Calculated properties

PBE gives PbVO3 (space group P4mm) (no spin) (remark: doubtful: it includes the strain energy of another functional's geometry) an energy relative to the solution obtained from ferromagnetic initial spins of 140.1 meV per V atom.
r2SCAN+rVV10 predicts that VNbO$_4$ (space group Pmma) (non-spin-polarized) (remark: doubtful: it includes the strain energy of another functional's geometry) has an energy relative to the solution obtained from ferromagnetic initial spins of 528.0 meV per V atom.
PBEsol gives VO2 (space group Imma) (no spin) an energy relative to the solution obtained from ferromagnetic initial spins of 107.5 meV per V atom.
PBE predicts that WVO$_4$ (space group Pmma) (non-spin-polarized) (remark: doubtful) has an energy relative to the solution obtained from ferromagnetic initial spins of 166.0 meV per V atom.
r²SCAN predicts that VTaO$_4$ (space group I-4m2) (spins antiparallel between neighbouring (101) planes) (remark: doubtful: it includes the strain energy of another functional's geometry) has an energy relative to the solution obtained from ferromagnetic initial spins of 101.3 meV per V atom.
LDA gives HfWV2O8 (space group Cmmm) (no spin) (remark: doubtful: it includes the strain energy of another functional's geometry) an energy relative to the solution obtained from ferromagnetic initial spins of 132.0 meV per V atom.
optB88-vdW gives BaVSe$_3$ (space group P6$_3$/mmc) (spins antiparallel between neighbouring (0001) planes) (remark: doubtful: it includes the strain energy of another functional's geometry) an energy relative to the solution obtained from ferromagnetic initial spins of 46.88 meV per V atom.
PBEsol gives Mg$_2$ScV (space group Pmmm) (non-spin-polarized) (remark: doubtful: it includes the strain energy of another functional's geometry) an energy relative to the solution obtained from ferromagnetic initial spins of 311.3 meV per V atom.
PBE predicts that HfVS$_4$ (space group C2/m) (spins antiparallel between neighbouring (010) planes) (remark: doubtful: it includes the strain energy of another functional's geometry) has an energy relative to the solution obtained from ferromagnetic initial spins of 6.07 meV per V atom.
LDA predicts that CaVS$_3$ (space group P4mm) (non-spin-polarized) (remark: doubtful: it includes the strain energy of another functional's geometry) has an energy relative to the solution obtained from ferromagnetic initial spins of 80.39 meV per V atom.
r²SCAN predicts that VAlO$_3$ (space group R3c) (non-spin-polarized) (remark: doubtful: it includes the strain energy of another functional's geometry) has an energy relative to the solution obtained from ferromagnetic initial spins of 1179 meV per V atom.
PBE gives BiVS$_4$ (space group P-6m2) (spins antiparallel between neighbouring (10-10) planes) (remark: doubtful: it includes the strain energy of another functional's geometry) an energy relative to the solution obtained from ferromagnetic initial spins of 58.97 meV per V atom.